RuNiCuGa [F-43m, No. 216] / PBEsol / resistivity ρ at 300 K 17 μΩ cm
ordered Hf1.5Zr0.5VN3 [P-6m2, No. 187], in the Hf3ZrNb2N6 lattice / PBEsol / resistivity ρ at 300 K 114 μΩ cm
Mg2Ir3Zn3 [Amm2, No. 38] / PBEsol / resistivity ρ at 300 K 20 μΩ cm
ordered Hf0.5Ti0.5Cu2Al [P-6m2, No. 187] / PBEsol / resistivity ρ at 300 K 27 μΩ cm
MoTaNb2W4 [C2/m, No. 12] / r2SCAN / resistivity ρ at 300 K 5 μΩ cm
HfReSi [P-62m], on the lattice of TaReSi / PBEsol / resistivity ρ at 300 K 38 μΩ cm
BaAuSi [P63/mmc] / PBEsol / resistivity ρ at 300 K 36 μΩ cm
Ti2NbCu [Fm-3m, No. 225], in the Ti2NbPd lattice / r2SCAN / resistivity ρ at 300 K 45 μΩ cm